Computed values

According to PBEsol+D3, Zn2In2O5 (R3m) (remark: doubtful) has a direction-averaged hole mass m<sub>h</sub> (harmonic mean) of 1.934 m₀.
At the r2SCAN meta-GGA level, Cs3RbRhO4 (Cm) (remark: doubtful: two programs disagree under PBEsol) shows a CBM effective mass of 3.46 m₀.
At the DFT-LDA level, Ti substituting for Hf in CaHfIr (P4/nmm) (1 in 8) shows a density of states within about 0.4 eV of the Fermi energy of 0.895 states/eV per atom.
At the DFT (PBEsol) level, a substitutional C impurity at the N site in Bi1 N2 Sc4 Sn1 (#187) (on 1 of 8 sublattice sites) shows a density of states within about 0.4 eV of the Fermi energy of 0.416 states/eV per atom.
At the DFT (PBEsol) level, the (10-10) surface of Fe3As (P63/mmc) (4.3 Å film) shows a work function of 4.62 eV.
At the HSE06 hybrid DFT level, TaNbMnB4 (Imm2) shows a net magnetic moment μ of 0.40 Bohr magnetons per atom.
According to HSE06 hybrid DFT, the (10-10) surface of YScIr (P-62m) (6.1 Å film) has a calculated bandgap of 0.00 eV.
According to HSE12s, a neutral Se vacancy defect (site 3 of 4) in Na1 Se8 Ti5 (#12) (28-atom simulation cell) has a density of states within about 0.4 eV of the Fermi energy of 0.371 states/eV per atom.
According to HSE06 hybrid DFT, a substitutional Al impurity at the Zn site (site 4 of 5) in Pt1 Sr2 Zn7 (#21) (on 1 of 21 sublattice sites) (remark: doubtful) has a substitutional energy of -0.05 eV.
At the HSE06 hybrid DFT level, Rh1 Sn2 (#225) (remark: doubtful: it includes the strain energy of another functional's geometry) shows a formation energy per atom of -0.54 eV atom⁻¹.
At the r2SCAN meta-GGA level, Ga1 Ge2 Sn1 Ti2 (#1) shows a mass per unit volume of 6.901 g/cc, a mean distance to the closest neighbouring atom of 2.667 Å, a unit-cell parameter a of 5.337 Å, a lattice constant b of 5.342 Å, a c of 7.489 Å and an avg. distance from Ge to its 12 NNs of 2.946 Å.
At the r2SCAN+SOC level, Mg4ScSe5 (I4/mmm) shows a density of states within about 0.2 eV of the Fermi energy of 0.234 states/eV per atom.
According to HSE06 hybrid DFT, a substitutional As impurity at the S site in Li1 Lu1 S2 (#166) (on 1 of 14 sublattice sites) (remark: doubtful: it includes the strain energy of another functional's geometry) has a substitutional energy of 3.40 eV.
According to HSE06 hybrid DFT, the (110) surface of MnNiSn (F-43m) (6.1 Å film) (remark: doubtful) has a DOS spin polarization near E<sub>F</sub> of 10.68 %.
According to r2SCAN meta-GGA, Ca6 Ni1 Sb2 (#189) has a V/N of 29.6 Å³/atom.
At the DFT-LDA level, the (11-20) surface of Co3Ag3Cu (R3m) (6.7 Å film) shows a density of states within about 0.2 eV of the Fermi energy of 0.831 states/eV per atom, a DOS spin polarization near E<sub>F</sub> of -63.62 % and a maximum spin magnetic moment on a single atom of 1.806 μ_B.